Calculated properties

Task: estimate the PBE result for tantalum arsenide (Ta3As5) (Pmmm).
Answer: atomic volume 17.3 Å3/atom

Q: What does PET-OMat-S (machine-learned potential) give for Ni4GeSi3 (Pm) (+0.8% uniaxial strain along [001])?
A: The atomic volume is 12.5 Å3/atom.